Simulation summary

rev-vdW-DF2 run on molybdenum trioxide (MoO3) (Cmcm, no. 63), under biaxial strain of -2.4% in the (010) plane finished: strain normal to the (010) plane = 4.354 %